First-principles data

Within RPBE ΔSCF on r2SCAN+rVV10 geometries, a surface Mo atom (bonded to 10 Mo, and to Al of the adsorbate; level with the adsorbate-free surface's top heavy atom; one of 2 alike) beside reacted AlCl3 (split into AlCl (on Mo) and 2 × Cl (on Mo)) on uncovered (110) face of molybdenum (surface coverage 0.89 nm⁻²) (remark: its lab check passed, but had no case like this; other products may be lower) is found to have a core-level Mo 3d5/2 binding energy (from the Fermi level, calibrated to one measured line) of 227.54 eV and a core-level Mo 3d5/2 binding-energy shift (relative to the substrate's own line) of -0.36 eV.